Simulation summary

## amorphous SiO2 with 4.1 OH per nm², bis(ethylcyclopentadienyl)ruthenium adsorbed on a full inhibitor layer of CF3COOH (bound by CF3COOH + OH* → C2O2F3* + H2O; 3.4 per nm²), less one molecule per cell,, 1.45 nm² cell
transition-state theory on rev-vdW-DF2//r2SCAN+rVV10 results
remark: not checked against measurements; one patch of a glass that a learned potential made; the slab has a lower form; with estimated vibrations
E_a(molecular desorption, 250 °C) in the Arrhenius rate law: 0.61 eV
150 °C rate constant for desorption as the intact molecule, as log10(k/s⁻¹): 11.0
250 °C rate constant for desorption as the intact molecule, as log10(k/s⁻¹): 12.4

## bare tungsten(110), MoOF4 adsorbed, slab cell with a surface area of 1.13 nm²
transition-state theory on r2SCAN+rVV10 results
remark: the adsorbed molecule has a nearly broken bond
E_a(molecular desorption, 250 °C) in the Arrhenius rate law: 4.04 eV
base-10 logarithm of the Arrhenius A factor for non-dissociative desorption in s⁻¹ at 250 °C: 17.8
150 °C rate constant for desorption as the intact molecule, as log10(k/s⁻¹): -30.4
250 °C rate constant for desorption as the intact molecule, as log10(k/s⁻¹): -21.2
350 °C rate constant for desorption as the intact molecule, as log10(k/s⁻¹): -15.0
450 °C rate constant for desorption as the intact molecule, as log10(k/s⁻¹): -10.5

## bare ruthenium(0001), HfCl4 adsorbed on a full inhibitor layer of hexafluoroacetylacetone (enol) (bound by Hhfac → C5HO2F6* + ½ H2; 2.5 per nm²), less one molecule per cell,, slab cell with a surface area of 1.57 nm²
transition-state theory on rev-vdW-DF2//r2SCAN+rVV10 results
remark: not checked against measurements; with estimated vibrations
E_a(molecular desorption, 250 °C) in the Arrhenius rate law: 2.36 eV
150 °C rate constant for desorption as the intact molecule, as log10(k/s⁻¹): -10.5
250 °C rate constant for desorption as the intact molecule, as log10(k/s⁻¹): -5.1
350 °C rate constant for desorption as the intact molecule, as log10(k/s⁻¹): -1.5

## amorphous Si3N4 with 4.3 NH2 and 4.3 NH per nm², bis(cyclopentadienyl)ruthenium adsorbed on a full inhibitor layer of acetic acid (bound by AcOH + NH2* → C2H3O2* + NH3; 4.3 per nm²), 1.16 nm² cell
transition-state theory on ωB97M-V//r2SCAN+rVV10 results
remark: not checked against measurements; one patch of a glass that a learned potential made; the slab has a lower form; with estimated vibrations
E_a(molecular desorption, 250 °C) in the Arrhenius rate law: 0.75 eV
150 °C rate constant for desorption as the intact molecule, as log10(k/s⁻¹): 7.3
250 °C rate constant for desorption as the intact molecule, as log10(k/s⁻¹): 9.0
350 °C rate constant for desorption as the intact molecule, as log10(k/s⁻¹): 10.2

## OH-terminated amorphous Al2O3 (7.2 OH nm⁻²), H2O adsorbed on a full inhibitor layer of acetic acid (bound by AcOH + OH* → C2H3O2* + H2O; 5.4 per nm²), slab cell with a surface area of 1.11 nm²
transition-state theory on ωB97M-V//r2SCAN+rVV10 results
remark: r2SCAN+rVV10 missed its lab check on layers' densities and losses; one patch of a glass that a learned potential made; the slab has a lower form
E_a(molecular desorption, 250 °C) in the Arrhenius rate law: 0.88 eV
150 °C rate constant for desorption as the intact molecule, as log10(k/s⁻¹): 6.9
250 °C rate constant for desorption as the intact molecule, as log10(k/s⁻¹): 8.9
350 °C rate constant for desorption as the intact molecule, as log10(k/s⁻¹): 10.2
450 °C rate constant for desorption as the intact molecule, as log10(k/s⁻¹): 11.2